Simulation summary

Task: estimate the ωB97M-V//ωB97X-D3(BJ) result for gaseous MgBr (name: magnesium monobromide) (remark: not checked against measurements).
Answer: vertical ionisation energy (VIE) 7.59 eV, adiabatic ionization energy (AIE) 7.53 eV, vertical electron affinity EA_v 1.54 eV, EA_ad 1.70 eV and anion VDE 1.81 eV

Task: estimate the CCSD(T)//ωB97X-D3(BJ) result for the dissociation of FNO2 into FNO and O in the gas phase (remark: not checked against measurements).
Answer: bond strength (BDE, 0 K) 2.74 eV

Q: What does r²SCAN+rVV10 give for Ti(NMe2)4 adsorbed on Si0.5Ge0.5(100)-(2×1), with one H on each dimer atom (molecularly adsorbed at 0.82 per nm²) (remark: one random arrangement of the alloy)?
A: The surface distortion energy is 0.01 eV, the deformation energy of the adsorbate is 0.03 eV, the interaction energy of the strained adsorbate and surface in the distortion/interaction analysis is -0.67 eV and the adsorption energy contribution from nonlocal vdW correlation is -0.50 eV.

Task: estimate the PBEsol ΔSCF on r²SCAN+rVV10 geometries result for a surface N atom (bonded to 2 H and Si, and to In of the adsorbate; donating an H bond to N; level with the adsorbate-free surface's top heavy atom) beside the adsorbed product of the step N-H* + InMe3 → N-InMe2* + CH4 on NH2- and NH-covered beta-phase Si3N4(0001) (6.0 and 6.0 per nm², respectively) (coverage = 0.67/nm2) (remark: its lab check passed, but had no case like this; the product may have lower forms).
Answer: N 1s XPS peak position on a binding-energy scale zeroed at the adsorbate-free surface's vacuum level and calibrated with one measured line 402.50 eV and nitrogen 1s core-electron binding energy shift (ΔCEBE) from the same level in the substrate 1.95 eV

Q: What does r²SCAN-D4//ωB97X-D3(BJ) give for gaseous Nb(NtBu)Cl (name: (tert-butylimido)chloroniobium) (remark: not checked against measurements)?
A: The vertical ionisation energy (VIE) is 6.97 eV, the adiabatic ionization energy (AIE) is 6.78 eV and the vertical electron affinity EA_v is 0.92 eV.

Q: What does PBE0-D3(BJ)/SMD//B3LYP-D4 give for Ge-H cleavage by HF(aq) in GeH3-H (microsolvated by 3 extra waters, 1 mol/L etchant, associative route, not the most favorable path found) (remark: this method missed its lab check; ωB97M-V's barriers for Ge and SiGe are far above those from measured etch rates)?
A: The activation free energy at 25 °C (largest rise from the reactants or any earlier minimum) is 145.5 kJ/mol.

Q: What does r²SCAN+rVV10 give for a slab model of the monoclinic Hf0.5Zr0.5O2 (-101) surface (P21/c, free-standing, 8 cation layers) (Hf/Zr in alternate layers, double-sided adsorption, 2 H2O per side, cell area 35 Å²) (remark: not checked against measurements)?
A: The mean QTAIM charge of the cations in cation plane 1 from the surface (top and bottom averaged) is 2.66 e, the mean QTAIM charge of the cations in cation plane 2 from the surface (top and bottom averaged) is 2.66 e, the mean QTAIM charge of the cations in cation plane 3 from the surface (top and bottom averaged) is 2.66 e and the mean QTAIM charge of the cations in cation plane 4 from the surface (top and bottom averaged) is 2.66 e.

Task: estimate the r2SCAN result for C at the Σ3 [1-10] symmetric tilt grain boundary with (111) boundary plane in bcc Mo (solute coverage of 1.45 nm⁻²) (remark: this method missed its lab check).
Answer: E_seg at the most stable site (reference: most stable site in bulk Mo, negative = bound) -2.44 eV

Task: estimate the ωB97M-V/C-PCM//B3LYP-D4 with no outer waters result for the aqueous equilibrium [CuF2(H2O)4] + F⁻ ⇌ [CuF3(H2O)]⁻ + 3 H2O (remark: the same calculation in ωB97M-V/SMD missed its lab check).
Answer: log10 of the association constant at 25 °C 10.2

Task: estimate the LAK on r²SCAN geometries result for a Zn atom (bonded to 4 O; 2.35 Å from the defect) at an O vacancy holding one H (charge -1; as H on metal; the missing O was bonded to 4 Zn; nearest metals Zn at 1.6 Å, Zn at 1.8 Å, Zn at 1.9 Å, Zn at 2.1 Å and Zn at 2.9 Å) in non-crystalline Ga-Zn oxide of metal composition Ga:Zn = 1:2 (remark: such values missed their lab check; a learned potential made the glass; it may ionize in a larger cell; metals trap two of the electrons, and in HSE06 such forms are almost never as stable as charge +1).
Answer: ⁶⁷Zn NQCC (C_Q) 30.1 MHz

Q: What does PBEsol + Landauer transport give for the (223) symmetrical tilt boundary (Σ = 17, [1-10] axis) in f.c.c. Rh (remark: the same calculation in r2SCAN missed its lab check)?
A: The resistance-area product is 0.374 fΩ m², the R̄ is 45.5 % and the Landauer–Büttiker conductance per unit area is 1.219 ×10¹⁵ S/m².

Task: estimate the rev-vdW-DF2 result for an ordered monolayer of the thiol C11H25NS (R-SH → RS* + ½ H2, R = 11-aminoundecyl) on bare (0001)-oriented ruthenium surface (surface density 5.29 molecules per nm², 1 in each cell) (remark: this kind of calculation missed its lab check; such tilts were far too large).
Answer: off-normal tilt of the molecular chains 1 deg

Q: What does scalar-relativistic r²SCAN give for an isolated neutral Ca–Mo atom pair (stationary Ca atom bombarded by Mo at the stated lab energy, classical treatment, repulsive wall only, lowest state found) (remark: not checked against measurements)?
A: The stopping cross section due to elastic nuclear collisions at 339 eV is 559 eV Å², the stopping cross section due to elastic nuclear collisions at 1018 eV is 1030 eV Å², the stopping cross section due to elastic nuclear collisions at 3394 eV is 1840 eV Å² and the stopping cross section due to elastic nuclear collisions at 10182 eV is 2700 eV Å².

Q: What does r²SCAN+rVV10 give for a free-standing (100) film of 6 cation layers cut from antipolar orthorhombic (Pbca) ZrO2 (indexed on a 10.1 × 5.3 × 5.1 Å cell, 2×1 cell, bare) (remark: the same calculation in HSE06 missed its lab check; the k-mesh can miss a band edge)?
A: The ionization energy from the bulk VBM averaged over both surfaces is 8.22 eV.

Task: estimate the LAK on r²SCAN geometries result for a Ga atom (with a share of the trapped electrons; neighbours O at 1.90, 1.93, 2.05 and 2.19 Å; nearest metal Ga at 2.36 Å; 1.92 Å from the defect) at an O vacancy holding one H (charge -1; as H on metal; the missing O was bonded to 3 Ga; nearest metals Ga at 1.7 Å, Ga at 1.9 Å, Ga at 2.2 Å, Ga at 2.7 Å and Ga at 3.2 Å) in am-Ga2O3 (remark: such values missed their lab check; a learned potential made the glass; metals trap two of the electrons, and in HSE06 such forms are almost never as stable as charge +1).
Answer: ⁷¹Ga quadrupole coupling constant (C_Q) -31.1 MHz and EFG asymmetry parameter η 0.60

Q: What does r²SCAN with semicore states give for a Ga atom (bonded to 4 O at 1.86 to 1.90 Å) in amorphous In-Ga-Zn-O (In:Ga:Zn = 1:3:2) (sample 3, generated by quenching, no defect introduced) (remark: such values missed their lab check; a learned potential made the glass)?
A: The ⁷¹Ga quadrupole coupling constant (C_Q) is 31.2 MHz.

Task: estimate the RPBE//rev-vdW-DF2 result for the reaction Mo(N(CH3)2)3* → Mo(N(CH3)2)2* + N(CH3)2* on Si-terminated hexagonal MoSi2(10-11) (remark: this method puts whole depositions too far uphill).
Answer: energy of reaction with all species adsorbed separately -1.15 eV

Q: What does rev-vdW-DF2 give for CH3(ads) on CoSi2(110), mixed Co–Si termination (cell cross-section 1.21 nm^2)?
A: The Φ at 6.6 adsorbates per nm² is 3.69 eV, the average net Bader charge on each adsorbate at 6.6 nm^-2 is -0.64 e, the Φ at 8.2 adsorbates per nm² is 3.49 eV, the average net Bader charge on each adsorbate at 8.2 nm^-2 is -0.64 e, the Φ at 9.9 adsorbates per nm² is 3.66 eV and the average net Bader charge on each adsorbate at 9.9 nm^-2 is -0.64 e.

Q: What does PBE0-D3(BJ) give for gaseous CH3I?
A: The magnitude of the dipole moment is 1.72 D, the orbital energy of the HOMO is -7.31 eV, the theoretical ε_LUMO − ε_HOMO is 6.37 eV, the ZPE is 96.2 kJ/mol, the standard molar entropy S°_m(298 K) is 253 J/(mol K) and the harmonic wavenumber of the strongest infrared band is 1278 1/cm.

Q: What does r²SCAN with HSE06 band edges give for a Ti interstitial defect (Ti_i) in α-GaN (best-case growth conditions for incorporation, μ_Ti = -2.6 eV with the elemental standard state as zero) (remark: a lower state may be missing; not checked against measurements)?
A: The ΔEf(q = +2) with the Fermi energy at the VBM is 3.04 eV and the ΔEf(q = +1) with the Fermi energy at the VBM is 6.08 eV.

Q: What does TASK on r²SCAN geometries give for the (110) APB with an in-plane rigid-body translation in Al1 Sb1 [F-43m, cubic] (translation state displaced in-plane from the ideal structure, recurring with a period of 31 Å) (remark: not checked against measurements)?
A: The theoretical reference band gap, defect-free bulk is 2.155 eV.

Q: What does r²SCAN-D4//ωB97X-D3(BJ) give for gaseous ClO (name: chlorine monoxide) (remark: this method's mean absolute error is over its lab check's limit)?
A: The EA_ad is 2.06 eV.

Q: What does HSE06 on r²SCAN geometries give for an O atom (neighbours Zn at 1.83 Å (which has 3 O), In at 2.16 Å (5 O), In at 2.21 Å (5 O); 3.89 Å from the defect) at an O vacancy (charge +1; the missing O was bonded to 3 In and 1 Ga; nearest metals In at 2.3 Å, Ga at 2.3 Å, In at 2.4 Å, In at 2.5 Å and In at 3.6 Å) in low-density amorphous structure of InGaZnO4 at 4.75 grams per cubic centimetre (remark: not checked against measurements; a learned potential made the glass; this form is never the stable one in HSE06)?
A: The A_iso(¹⁷O) is -29.8 MHz, the ¹⁷O HFC tensor principal value of least magnitude is -15.9 MHz, the intermediate-magnitude ¹⁷O A-tensor principal component is -16.2 MHz and the principal value of A(¹⁷O) with the largest magnitude is -57.1 MHz.

Task: estimate the HSE06 ΔSCF on r²SCAN+rVV10 geometries result for a Si atom (in Cl3Si; bonded to 3 Cl, and to O of the surface) of reacted SiCl4 (split into Cl3Si (on O) and Cl (on Hf)) on amorphous HfO2 with 6.7 OH per nm² (coverage 0.84 per nm²) (remark: not checked against measurements; one small patch, and a learned potential made the glass; other products may be lower).
Answer: Si 2p3/2 binding energy shift relative to Si bonded to 4 Cl in gas-phase SiCl4 -2.16 eV

Task: estimate the LDA result for Si:HfO2, tetragonal P42/nmc, 3.12% cation-site substitution with 3.12% O-site vacancies that are not charge-compensated (σ = 0, single SQS configuration, Hf31SiO62) (remark: not checked against measurements).
Answer: smallest of the three pseudocubic lattice parameters 4.994 angstrom, intermediate-length cell edge in the pseudocubic setting 4.995 angstrom and length of the longest pseudocubic cell edge 5.066 angstrom

Task: estimate the HSE06 ΔSCF on r²SCAN+rVV10 geometries result for a surface O atom (bonded to H, and to Ga of the adsorbate; accepting an H bond from O; 1.2 Å above the adsorbate-free surface's top heavy atom) beside reacted GaMe (split into GaHO (with OH from the slab, with no bond to the surface) and CH3 (on Si)) on silanol-terminated SiO2 (α-cristobalite, (101) face) with 4.9 single ≡Si–OH sites per nm² (coverage = 0.61/nm2) (remark: its lab check passed, but had no case like this; other products may be lower).
Answer: O 1s XPS peak position on a binding-energy scale zeroed at the adsorbate-free surface's vacuum level and calibrated with one measured line 536.87 eV and oxygen 1s core-electron binding energy shift (ΔCEBE) from the same level in the substrate -1.08 eV

Q: What does ωB97M-V//r²SCAN+rVV10 with a CCSD(T) cluster correction give for the reaction SiCl2(g) + H* → SiHCl2* (insertion in a surface bond) at a surface Si atom on hydrogen-passivated silicon (110) surface (periodic surface cell, 1.25 nm²) (remark: not checked against measurements)?
A: The adsorption energy before reaction (negative if bound) is -0.37 eV and the reaction energy from separated reactants to product is -1.83 eV.

Task: estimate the LAK with a full core hole on r²SCAN geometries result for an O atom (neighbours Ga at 1.84 Å (which has 4 O), Ga at 1.84 Å (4 O), In at 2.08 Å (5 O)) in non-crystalline In-Ga oxide of metal composition In:Ga = 1:1 (quenched sample no. 4, free of defects, convolved with a 1 eV broadening function, energies calibrated on the observed peak of ZnO) (remark: not checked against measurements; a learned potential made the glass).
Answer: O K-edge absorption cross section at the 1st of 2 peaks 1.23 Mb and oxygen K-edge photoabsorption cross section at peak 2 of 2 0.76 Mb

Q: What does r²SCAN + defect scattering theory give for a N interstitial defect (N_i) in Ru2 Si1 [Pnma, orthorhombic] (remark: not checked against measurements)?
A: The orientationally averaged specific residual resistivity (dilute limit) is 29.9 μΩ cm per at.%, the a-axis residual resistivity per atomic percent in the dilute limit is 41.2 μΩ cm per at.%, the specific residual resistivity along the b axis (dilute limit) is 15.6 μΩ cm per at.% and the Δρ0,c per at.% in the dilute limit is 32.8 μΩ cm per at.%.

Q: What does LDA give for layered hexagonal (held flat) AlN with Ca on 8.33% of the cation sites and Si on 8.33% of the cation sites (clamped to the wurtzite phase's (0001) plane at -3% biaxial strain, one quasi-random Al40Ca4Si4N48 cell) (remark: not checked against measurements)?
A: The a-axis lattice constant is 3.030 angstrom and the c-axis length is 5.422 angstrom.

Task: estimate the RPBE + dilute-defect thermodynamics result for Al1 Cu1 [C2/m, monoclinic] (0.2 at.% Cu-rich, unit cell with β = 125°) (remark: the same calculation in r2SCAN missed its lab check on diffusion in compounds; a lower path may exist).
Answer: Arrhenius activation energy of Dc for the Al antisite-vacancy pair at 300 °C, including defect formation and migration 2.42 eV and Arrhenius activation energy of Dc for the Cu antisite-vacancy pair at 300 °C, including defect formation and migration 1.92 eV

Q: What does r2SCAN give for an O atom (bonded to 1 In and 2 Zn; 3.29 Å from the defect) at interstitial H (charge +1; as a hydroxyl; nearest metals Zn at 2.6 Å, In at 2.7 Å, Zn at 2.8 Å, In at 2.9 Å and In at 3.2 Å) in non-crystalline In-Zn oxide of metal composition In:Zn = 5:1 (remark: not checked against measurements; a learned potential made the glass; without the cell's charged background, about 0.2 eV higher per unit of positive charge; with the core hole its sign may differ)?
A: The O 1s BE shift (initial state only) vs. mean O BE of the defect-free film is -0.21 eV and the initial-state ΔBE(O 1s) vs. the same atom without the defect is 0.21 eV.